Simulation summary

Ge6Sn3SiC6 (Pm) by HSE (remark: doubtful: it includes the strain energy of another functional's geometry) => energy of mixing from Ge3Si2C3 and Ge3Sn2C3 in the Fmm2 structure 10.53 meV/atom